When Mg2TiSn (P4/mmm) is calculated with rSCAN, the density of states within about 0.2 eV of the Fermi energy is 0.557 states/eV per atom and the average electron speed at the Fermi level is 3.984 10⁵ m/s. We ran SevenNet-0 (machine-learned potential) on Li3AgGe2O6 (P2_1) and found that its V/N is 12.4 A^3/atom. We ran LDA on TiPtRu2 (P4/mmm) (on the lattice of TiPtNi2) and found that its calculated energy band gap is 0.00 eV. When SrCd3O4 (Pm-3m) is calculated with HSE06, the crystallographic density Dx is 7.250 g/cm3, the average nearest-neighbor distance is 2.410 Å, the lattice constant a is 4.820 Å and the avg. NN distance at the Cd site (6 neighbors) is 2.410 Å. We ran HISS+SOC on magnesium metaphosphate (C2/m) and found that its V/N is 11.2 A^3/atom. When SrPtSn2Si (I4mm) (on the lattice of BaPtSn2Si) is calculated with MS1, the density of states within about 0.2 eV of the Fermi energy is 0.288 states/eV per atom. When Na2MoF5 (P4/mmm) is calculated with LDA (remark: not the ground state), the highest spin magnetic moment among all atomic sites is 1.946 Bohr magnetons. We ran vdW-DF2 on WOI4 (I4/m) and found that its polycrystalline shear modulus in the Voigt-Reuss-Hill approximation is 10.97 GPa, its Hill-averaged Young's modulus is 28.20 GPa and its Voigt-Reuss-Hill Poisson ratio ν_VRH is 0.285. When Hg4SeTe3 (P-4m2) is calculated with LDA, the V/N is 32.4 A^3/atom. We ran r²SCAN on Hg2Zn3S3Te2 (R3m) and found that its crystallographic density Dx is 6.177 g/cm3, its average nearest-neighbor distance is 2.452 Å, its lattice constant a is 4.139 Å, its cell length c is 51.57 Å and its avg. NN distance at the Hg site (4 neighbors) is 2.665 Å. We ran PBEsol on Au3InSb2 (I4/mmm) and found that its V/N is 22.5 A^3/atom. We ran r²SCAN on ordered Cs0.5Rb0.25K0.25Cl (P2/m) and found that its mean high-frequency relative permittivity is 2.301 and its polarization-averaged long-wavelength refractive index is 1.517. When ordered Hf0.75Zr0.25Se2 (P-3m1) is calculated with r2SCAN+rVV10, the V/N is 25.3 A^3/atom. When methane (I-43m) (at 1.5 GPa) is calculated with DD-r2SCANH, the calculated energy band gap is 12.71 eV. When TiNbAu (P4/nmm) is calculated with r²SCAN, the phonon resistivity ρph perpendicular to c at T = 300 K is 23.31 micro-ohm cm, the phonon-induced electrical resistivity in the c direction at 300 K is 45.49 micro-ohm cm, the electron-phonon mass enhancement parameter λ is 0.605 and the electron MFP at 300 K is 3.824 nm. We ran r²SCAN on Ru2AlSi (Fm-3m) and found that its density of states within about 0.2 eV of the Fermi energy is 0.390 states/eV per atom and its average electron speed at the Fermi level is 6.679 10⁵ m/s.